r2SCAN gives the Ru_Cu + C_i defect complex in Cu in Fm-3m (1.84 Å pair in a 108-site cell, 4 host atoms common to both first shells, C–Cu coordination number 5) (remark: not checked against measurements) a binding energy (positive for attraction) of 1.031 eV.
RPBE on r2SCAN+rVV10 geometries gives one Cr atom on suspended single-layer 1H-MoS2 containing one Mo vacancy (remark: the same calculation in r2SCAN+rVV10 missed its lab check) an E_b at the lowest-energy site, relative to the free atom (positive = bound) of 9.77 eV and an energy at the global minimum site vs. adatom on the pristine sheet of -8.94 eV.
r2SCAN+rVV10 predicts that one Pt atom on free-standing pristine graphene, at 4% biaxial tension (remark: this method missed its lab check) has an E_b at the lowest-energy site, relative to the free atom (positive = bound) of 2.07 eV, a saddle-point energy for permeation relative to the free atom of 4.45 eV, an energy of the Pt atom at its global minimum site, bulk Pt as reference of 4.04 eV and an energy relative to bulk Pt at the transition state for passing through of 10.56 eV.
HSE06+rVV10 on r2SCAN+rVV10 geometries gives a single Pt adatom on free-standing pristine monolayer 1H-MoS2 under 4% biaxial tensile strain (remark: the same calculation in r2SCAN+rVV10 missed its lab check) an E_b at the lowest-energy site, relative to the free atom (positive = bound) of 3.16 eV and a saddle-point energy for permeation relative to the free atom of -1.39 eV.
r2SCAN+rVV10 predicts that single W adatom on a free-standing pristine 1H-WSe2 monolayer (remark: this method missed its lab check; a lower state that displaces an atom of the sheet isn't counted) has an E_b at the lowest-energy site, relative to the free atom (positive = bound) of 2.71 eV and an energy of the W atom at its global minimum site, bulk W as reference of 5.64 eV.
HSE06+rVV10 on r2SCAN+rVV10 geometries gives one Zn atom on a free-standing 1H-MoS2 monolayer with a top-bottom S vacancy pair at the closest possible separation (remark: the same calculation in r2SCAN+rVV10 missed its lab check) an E_b at the lowest-energy site, relative to the free atom (positive = bound) of 0.94 eV, a saddle-point energy for permeation relative to the free atom of 1.71 eV, an energy at the global minimum site vs. adatom on the pristine sheet of -0.73 eV and an energy of the penetration transition state referenced to the adatom on the pristine sheet of 1.92 eV.
r2SCAN+rVV10 gives one In atom on free-standing graphene with a six-atom hole (one ring) (remark: this method missed its lab check) an E_b at the lowest-energy site, relative to the free atom (positive = bound) of 5.09 eV, an energy of the In atom at its global minimum site, bulk In as reference of -2.45 eV and an energy at the global minimum site vs. adatom on the pristine sheet of -4.15 eV.
PBEsol on rescaled r2SCAN geometries predicts that the defect pair of titanium and off-center fluorine, each replacing one aluminum atom, in Al in Fm-3m (3.61 Å pair in a 108-site cell, parent sites 4.88 Å apart, 2 host atoms common to both first shells, F–Al coordination number 3) (remark: the same calculation in r2SCAN missed its lab check on indium's pairs in Cu and Ag; takes r2SCAN's k-mesh correction, which is too large for this functional; may include binding to the vacancy beside F; the interaction reaches far, so further shells and periodic images may matter; may not be converged with the k-mesh) has a binding energy (positive for attraction) of 0.090 eV.
r2SCAN+rVV10 predicts that K single atom on freestanding 1H-MoS2 (monolayer) with a 21.8° tilt grain boundary of 5-7 dislocation cores and Mo-Mo bonds (remark: this method missed its lab check) has an E_b at the lowest-energy site, relative to the free atom (positive = bound) of 3.40 eV, a saddle-point energy for permeation relative to the free atom of 4.36 eV, an energy of the K atom at its global minimum site, bulk K as reference of -2.48 eV, an energy relative to bulk K at the transition state for passing through of 5.28 eV, an energy at the global minimum site vs. adatom on the pristine sheet of -1.46 eV and an energy of the penetration transition state referenced to the adatom on the pristine sheet of 6.30 eV.
rev-vdW-DF2 on r2SCAN+rVV10 geometries predicts that one H atom on free-standing monovacancy (V_C) graphene (remark: barely checked against measurements) has an E_b (most stable site, vs. free atom, positive when bound) of 4.47 eV, an energy relative to ½ H2 (at its deepest site) of -2.05 eV and an energy relative to an adatom on the pristine sheet (at its deepest site) of -3.53 eV.
RPBE on r2SCAN+rVV10 geometries predicts that a single Cu adatom on free-standing pristine monolayer 1H-MoS2 under 4% biaxial tensile strain (remark: the same calculation in r2SCAN+rVV10 missed its lab check) has an E_b at the lowest-energy site, relative to the free atom (positive = bound) of 1.11 eV and a saddle-point energy for permeation relative to the free atom of 1.80 eV.
PBEsol on rescaled r2SCAN geometries gives the Al-N pair (Al on Ir's site and interstitial N) in Ir in Fm-3m (108-site supercell, 3.24 Å apart, sharing 2 host neighbours, N beside 4 Ir) (remark: not checked against measurements; the interaction reaches far, so further shells and periodic images may matter) a binding energy (positive for attraction) of 0.001 eV.
r2SCAN+rVV10 predicts that one Au atom on free-standing monolayer h-BN with a single B vacancy, at 2% biaxial tension (remark: this method missed its lab check) has an E_b at the lowest-energy site, relative to the free atom (positive = bound) of 3.99 eV, a saddle-point energy for permeation relative to the free atom of -3.22 eV, an energy of the Au atom at its global minimum site, bulk Au as reference of -0.17 eV, an energy relative to bulk Au at the transition state for passing through of 0.59 eV, an energy at the global minimum site vs. adatom on the pristine sheet of -3.41 eV and an energy of the penetration transition state referenced to the adatom on the pristine sheet of -2.64 eV.
HSE06+rVV10 on r2SCAN+rVV10 geometries predicts that individual Re atom on a free-standing 1H-MoS2 monolayer in which O occupies one S site of the upper S plane (remark: the same calculation in r2SCAN+rVV10 missed its lab check; a second code binds it more weakly) has an E_b at the lowest-energy site, relative to the free atom (positive = bound) of 3.25 eV and a saddle-point energy for permeation relative to the free atom of -0.49 eV.
r2SCAN+rVV10 gives one Hf atom on suspended graphene with a V2 defect whose 4 dangling-bond atoms are exchanged alternately for N and O (remark: this method missed its lab check) an E_b at the lowest-energy site, relative to the free atom (positive = bound) of 8.04 eV, a saddle-point energy for permeation relative to the free atom of -5.16 eV, an energy of the Hf atom at its global minimum site, bulk Hf as reference of -1.36 eV, an energy relative to bulk Hf at the transition state for passing through of 1.52 eV, an energy at the global minimum site vs. adatom on the pristine sheet of -6.40 eV and an energy of the penetration transition state referenced to the adatom on the pristine sheet of -3.52 eV.
RPBE on r2SCAN+rVV10 geometries predicts that one Nb atom on free-standing monolayer 1H-MoS2 with two neighbouring S vacancies in the upper face (remark: the same calculation in r2SCAN+rVV10 missed its lab check) has an E_b at the lowest-energy site, relative to the free atom (positive = bound) of 5.54 eV, a saddle-point energy for permeation relative to the free atom of -2.04 eV, an energy at the global minimum site vs. adatom on the pristine sheet of -3.38 eV and an energy of the penetration transition state referenced to the adatom on the pristine sheet of 0.11 eV.